DFT results

r2SCAN ΔSCF predicts that an O_N center in AlN (charge +1, atom: Al with 3 N at 1.86 to 1.87 Å and 1 O at 1.95 Å, 2.0 Å from the defect) (remark: such values missed their lab check, which had only other elements) has an Al 2p core-electron binding energy shift (ΔCEBE) relative to the pristine lattice of 1.20 eV, an initial-state contribution to the Al 2p core-level shift relative to the perfect crystal of 1.12 eV and a final-state contribution to the Al 2p core-level shift relative to the perfect crystal of 0.08 eV.